First-principles data

When a Ge_As center (site 1 of 2) in Ga5As3Se3 (space group Pmm2, no. 25) (1/12 substitution) is calculated with HSE06 hybrid DFT (remark: doubtful: it includes the strain energy of another functional's geometry), the ΔE_sub is 1.73 eV.
When vanadium replacing Hf in HfBaS3 (space group Cmmm, no. 65) (1/6 substitution) is calculated with HSE06 hybrid DFT (remark: doubtful: it includes the strain energy of another functional's geometry), the ΔE_sub is 2.72 eV.
When a P_O center in cristobalite-type GeO2 (space group P41212, no. 92) (1/16 substitution) is calculated with AM05 (remark: doubtful: it includes the strain energy of another functional's geometry), the ΔE_sub is 4.29 eV.
When a Ge_As center (site 4 of 4) in AlGa7P4As4 (space group P3m1, no. 156) (1/12 substitution) is calculated with DFT (PBEsol), the ΔE_sub is 1.14 eV.
We ran DFT (PBEsol) on a Na_Zr center (site 1 of 2) in TiZr3Hf4 (space group Pmn21, no. 31) (1/12 substitution) and found that its ΔE_sub is 1.98 eV.
We ran DFT-LDA on a Cu_Zn center in ZnCaGe (space group P63/mmc, no. 194) (1/8 substitution) and found that its ΔE_sub is 0.17 eV.
When Pb substituting for Ba in BaCN2 (space group R-3c) (1 in 12) is calculated with BEEF-vdW (remark: doubtful: it includes the strain energy of another functional's geometry), the ΔE_sub is 3.87 eV.
When a Si_As center (next to 1 Al and 3 Ga) in Al2Ga2N3As (space group P1, no. 1) (1/4 substitution) is calculated with DFT (PBEsol), the ΔE_sub is 0.63 eV.
When a Hf_Zr center (14-fold site) in Zr6MgN (space group P-1, no. 2) (1/18 substitution) is calculated with DFT (PBEsol), the ΔE_sub is 0.09 eV.
We ran r2SCAN meta-GGA on a Lu_La center in Al6Zn3La2 (space group P31m, no. 157) (1/6 substitution) and found that its ΔE_sub is 0.77 eV.
We ran r²SCAN+rVV10 on an Al_Fe center in FeW2Ta3 (space group P4/mmm, no. 123) (1/4 substitution) (remark: doubtful: it includes the strain energy of another functional's geometry) and found that its ΔE_sub is -0.30 eV.
When an O_N center (site 2 of 2) in Al2Hf8C3N3 (space group P-3m1, no. 164) (1/9 substitution) is calculated with r2SCAN meta-GGA, the ΔE_sub is -0.69 eV.
We ran r²SCAN+rVV10 on a Ni_Sb center in rhombohedral Sb2Te3 (space group R-3m, no. 166) (1/14 substitution) and found that its ΔE_sub is 0.62 eV.
We ran r²SCAN+SOC on a Sc_Ta center (site 2 of 2) in Ir5NbTa4 (space group P4/mmm, no. 123) (1/16 substitution) (remark: doubtful: it includes the strain energy of another functional's geometry) and found that its ΔE_sub is -0.12 eV.
When a P_Ge center (next to 4 Ge) in GeSi2 (space group P-3m1, no. 164) (1/16 substitution) is calculated with HSE06 hybrid DFT (remark: doubtful: it includes the strain energy of another functional's geometry), the ΔE_sub is 0.59 eV.
We ran r²SCAN+D3(BJ) on V substituting for Zr in ZrPt2Se6 (space group P-3m1) (1 in 4) and found that its ΔE_sub is 2.48 eV.